DFT results

| Compound | Space group | System | Theory | Remark | Result |
|---|---|---|---|---|---|
| non-crystalline Al2O3 layer over a non-crystalline InGaZnO4 underlayer | - | In on Al's site (charge 0; 5.1 Å into the amorphous Al2O3 from the interface; nearest its centre are In at 0.0 Å, O at 2.0 Å and O at 2.0 Å) in a stack | PBEsol on HSE06 geometries | atoms' shifts narrowly missed their lab check; one small model of the interface | change in initial-state O 1s binding energy caused by the defect at one atom 3.5 Å from its centre 0.01 eV; change in initial-state Al 2p binding energy caused by the defect at one atom 3.5 Å from its centre 0.00 eV; defect-induced O 1s BE shift without final-state effects (mean of 2 atoms 3.6 Å from the defect center) -0.01 eV |
| tetragonal (P42/nmc) HfO2 with Sr on 6.25% of the cation sites and Nb on 12.5% of the cation sites | - | stress-free, one quasi-random Hf26Nb4Sr2O64 cell | r2SCAN+rVV10 | the tetragonal cell is distorted, and is tetragonal only on average | average Bader charge of Nb 2.86 e; average Bader charge of Hf 2.73 e; average Bader charge of Sr 1.60 e; average Bader charge of O -1.34 e |
| 4H-SiC | P63mc | Mg on Si's site next to vanadium (V, which isn't a vacancy) on Si's site, 4H polytype, charge -2, spin 1/2, on the quasi-cubic site of Si and the quasi-cubic site of Si, about C1 symmetry, nucleus: Mg with 4 C at 2.08 to 2.11 Å, part of the defect, 3.04 Å from the atom with the most spin | hybrid DFT (HSE06) | - | magnesium-25 quadrupole coupling constant eQV_zz/h 4.33 MHz; asymmetry parameter of the electric-field-gradient (EFG) tensor 0.53; integrated spin magnetization in the atom's Voronoi volume -0.004 electrons; PAW-sphere p spin population of the atom -0.001 electrons; d contribution to the site's PAW-sphere spin magnetisation -0.001 electrons |
| α-Al2O3(0001) hydroxylated to 15.3 bridging OH/nm² | - | reaction O-H* + LaCp3 → O-La(C5H5)2* + CpH (first ligand exchange), slab area 1.37 nm² per cell | RPBE//r2SCAN+rVV10 | r2SCAN+rVV10 missed its lab check on barriers | energy barrier relative to the adsorbed reactants 1.32 eV; transition state energy ETS referenced to the non-interacting reactants 2.31 eV; back-reaction barrier from the surface-bound products 1.35 eV; overall energy barrier including desorption (largest rise from any state to a subsequent one) 2.31 eV |
| VN (vanadium(III) nitride) | P-6m2, No. 187 | In diffusion by exchange with a vacancy, In substituting for N together with an N vacancy as the initial state, whose lowest-energy solute-vacancy complex places In on an V site | DFT (r2SCAN) | a structure wasn't relaxed in its final electronic state | Bader charge on In in the most stable configuration 0.61 e; magnetic moment of the indium atom in the minimum-energy configuration 0.01 Bohr magnetons; ΔV_rel (ground state) 17.5 Å^3; shortest In-N distance in the lowest-energy state 2.25 Å; shortest In-V distance in the lowest-energy state 2.58 Å |
| amorphous In-Ga-Zn-O (In:Ga:Zn = 1:4:1) | - | O atom (bonded to 2 Ga and 1 Zn; 3.68 Å from the defect) at interstitial H (charge +1; as a hydroxyl; nearest metals Ga at 2.4 Å, In at 2.7 Å, Ga at 3.0 Å, Zn at 3.1 Å and Ga at 3.4 Å) | DFT (r2SCAN) | such values missed their lab check; a learned potential made the glass | ¹⁷O quadrupole coupling constant (C_Q) 5.34 MHz; EFG tensor asymmetry 0.26 |
| the aqueous cleavage of the Mo-O bond of MoO2(OH)-OMoO2OH (a cluster model of MoO3) by HF | - | 1 further explicit water, etchant at 1 mol/L, a path on which the metal first binds the new group | r2SCAN-D4/SMD//B3LYP-D4 | this method missed its lab check; no saddle was found, so a constrained structure stands in for it; includes the metal's uptake of water; the metal may hold too few waters; forms with a further bridge, which can be much lower, were left out | G(TS2) − G(separated reactants) for the Mo–O bond-breaking step at 25 °C 21.3 kJ mol⁻¹ |
| amorphous InGaZnO4 with 6.9 OH per nm² | - | band of the Hf-Cl stretch of Cl bonded to Hf (the higher in wavenumber of 2 such; one mode per cell) at the reacting site before the step O-H* + O-HfCl3* → (O)2HfCl2* + HCl (earlier: HfCl4 binds at O-H and loses Cl as HCl), 1.2 nm² cell | DFT (PBEsol) | such values missed their lab check in r2SCAN+rVV10; one small patch, and a learned potential made the glass | harmonic vibrational frequency 385 cm⁻¹ |
| Ir(111)-(2×2)-O (0.25 ML O in fcc hollows) with 3.9 F per nm² adsorbed | - | 1.02 nm^2 surface supercell | RPBE//r2SCAN+rVV10 | r2SCAN+rVV10 missed its lab check on level shifts | work function 6.75 eV; ΔΦ relative to the unmodified surface 1.31 eV |
| GaAs (gallium monoarsenide) | - | Ni interstitial, charge 0, atom: As with 1 Ni at 2.39 Å and 4 Ga at 2.44 to 2.52 Å, 2.4 Å from the defect | PBEsol ΔSCF on r2SCAN geometries | such values missed their lab check; one k-point can split like atoms by about 0.3 eV | As 3d binding energy shift with respect to the pristine bulk -0.04 eV |
| amorphous Ga-Zn oxide (Ga:Zn = 1:5) | - | Zn atom (neighbours O at 1.93, 1.96, 1.99 and 2.00 Å; nearest metal Zn at 2.93 Å), defect-free, quenched sample 4 | LAK ΔSCF on r2SCAN geometries | not checked against measurements; a learned potential made the glass | core-electron binding energy shift ΔCEBE of Zn 2p from the Zn mean in the defect-free film -0.07 eV |
| LaF3(0001) slab | - | ligand transfer F* + AlCl2(CH3) → Cl* + AlFCl(CH3), which hands Cl to a top La atom (originally bonded to 9 F), 1.33 nm^2 surface supercell | r2SCAN+rVV10 | other bonds change too | r(Cl-La) at the TS, bond formed 2.91 Å; r(Al-F) at the TS, bond formed 1.77 Å; Al-Cl separation at the saddle point (bond broken in the reaction) 2.67 Å; lower bound on the magnitude of the transition-state imaginary frequency 91 cm⁻¹ |